Calculated properties

| Compound | Case | Functional | Remark | Result |
|---|---|---|---|---|
| B-substituted wurtzite AlN (16.7% cation-site substitution) | single-domain, fully relaxed Al₄₀B₈N₄₈ supercell, one special quasi-random structure | r2SCAN+rVV10 | not checked against measurements | piezoelectric constant e33 1.18 C/m²; piezoelectric constant e31 -0.46 C/m²; piezoelectric constant e15 -0.13 C/m²; piezoelectric constant e31,f of a clamped film -0.81 C/m² |
| Sc-substituted wurtzite AlN (33.3% cation-site substitution) | (0001) thin film under +1% biaxial strain, one quasirandom Al₃₂Sc₁₆N₄₈ supercell, monodomain state | r2SCAN+rVV10 | not checked against measurements | piezoelectric constant e33 2.90 C/m²; piezoelectric constant e31 -0.74 C/m²; piezoelectric constant e15 -0.18 C/m²; piezoelectric constant e31,f of a clamped film -2.83 C/m² |
| B-substituted wurtzite GaN (16.7% cation-site substitution) | (0001) thin film under -3% biaxial strain, one quasirandom Ga₄₀B₈N₄₈ supercell, monodomain state | DFT-LDA | not checked against measurements | piezoelectric constant e33 -0.22 C/m²; piezoelectric constant e31 -0.76 C/m²; piezoelectric constant e15 -0.46 C/m²; piezoelectric constant e31,f of a clamped film -0.70 C/m² |
| o-ZrO₂ (Pca2₁, polar) | monodomain (011) film at a biaxial strain of -1%, Voigt axes set with 1 on the long axis and 3 on the polarization vector counted from the fluorite structure | r2SCAN meta-GGA | not checked against measurements | piezoelectric constant e33 -1.47 C/m²; piezoelectric constant e31 -1.49 C/m²; piezoelectric constant e32 -1.76 C/m²; piezoelectric constant e15 -0.19 C/m²; piezoelectric constant e24 0.79 C/m² |
| polar Pca2₁ Hf₀.₅Zr₀.₅O₂ with anion-site N at 3.12% and charge-compensating O vacancies at 1.56% of the O sites | (001) film, 0% biaxial strain, Hf₁₆Zr₁₆O₆₁N₂ SQS cell, single domain, axis 1 = long axis, axis 3 ∥ P (fluorite reference) | r2SCAN meta-GGA | not checked against measurements | piezoelectric constant e33 -1.02 C/m²; piezoelectric constant e31 -1.55 C/m²; piezoelectric constant e32 -1.44 C/m²; piezoelectric constant e15 -0.23 C/m²; piezoelectric constant e24 0.65 C/m² |
| polar orthorhombic ZrO₂ (space group Pca2_1) with 6.25% of the cations replaced by La and 6.25% by Nb | (001) film, +2% biaxial strain, Zr₂₈La₂Nb₂O₆₄ SQS cell, single domain, axis 1 = long axis, axis 3 ∥ P (fluorite reference) | DFT (PBEsol) | not checked against measurements | piezoelectric constant e33 -2.47 C/m²; piezoelectric constant e31 -3.62 C/m²; piezoelectric constant e32 -2.38 C/m²; piezoelectric constant e15 -0.65 C/m²; piezoelectric constant e24 0.61 C/m² |
| polar orthorhombic HfO₂ (space group Pca2_1) with 6.25% of the cations replaced by La and 6.25% by Nb | (001) film, +2% biaxial strain, Hf₂₈La₂Nb₂O₆₄ SQS cell, single domain, axis 1 = long axis, axis 3 ∥ P (fluorite reference) | DFT-LDA | not checked against measurements | piezoelectric constant e33 -2.24 C/m²; piezoelectric constant e31 -2.70 C/m²; piezoelectric constant e32 -1.76 C/m²; piezoelectric constant e15 -0.50 C/m²; piezoelectric constant e24 0.55 C/m² |
| polar orthorhombic Hf₀.₅Zr₀.₅O₂ whose cation sites are 6.25% Gd and 6.25% Sc, with 3.12% of the O sites vacant to compensate | at zero stress, single quasirandom Hf₁₄Zr₁₄Gd₂Sc₂O₆₂ supercell without domain walls, tensor axes: 1 long axis, 3 along P (P = 0 in fluorite) | DFT-LDA | not checked against measurements; the polar phase is strongly distorted; functionals disagree widely | piezoelectric constant e33 0.63 C/m² |
| Si-substituted wurtzite GaN (cation-site fraction 18.8%) with compensating cation vacancies (cation-site fraction 6.25%) | single-domain, fully relaxed Ga₃₆Si₉N₄₈ supercell, one special quasi-random structure | r2SCAN+rVV10 | not checked against measurements | piezoelectric constant e33 0.83 C/m²; piezoelectric constant e31 -0.43 C/m²; piezoelectric constant e15 -0.30 C/m²; piezoelectric constant e31,f of a clamped film -0.63 C/m² |
| Gd-substituted wurtzite GaN (33.3% cation-site substitution) | (0001) thin film under -3% biaxial strain, one quasirandom Ga₃₂Gd₁₆N₄₈ supercell, monodomain state | r2SCAN+rVV10 | not checked against measurements | piezoelectric constant e33 0.68 C/m²; piezoelectric constant e31 -0.83 C/m²; piezoelectric constant e15 -0.73 C/m²; piezoelectric constant e31,f of a clamped film -1.14 C/m² |
| polar orthorhombic (Pca21) Hf0.5Zr0.5O2 with Ga on 12.5% of the cation sites and compensating vacancies on 3.12% of the O sites | (111) film at 0% biaxial strain, one quasi-random Hf14Zr14Ga4O62 cell, single domain, axis 1 the long one and 3 along the polarization as counted from fluorite | DFT (PBEsol) | not checked against measurements | piezoelectric constant e33 -1.29 C/m²; piezoelectric constant e31 -1.44 C/m²; piezoelectric constant e32 -1.60 C/m²; piezoelectric constant e15 -0.11 C/m²; piezoelectric constant e24 0.61 C/m² |
| polar orthorhombic (Pca21) HfO₂ with Sc on 6.25% of the cation sites and compensating vacancies on 1.56% of the O sites | (001) film, +3% biaxial strain, Hf₃₀Sc₂O₆₃ SQS cell, single domain, axis 1 = long axis, axis 3 ∥ P (fluorite reference) | r2SCAN meta-GGA | not checked against measurements | piezoelectric constant e33 -2.71 C/m²; piezoelectric constant e31 -5.08 C/m²; piezoelectric constant e32 -2.51 C/m²; piezoelectric constant e15 -0.94 C/m²; piezoelectric constant e24 0.09 C/m² |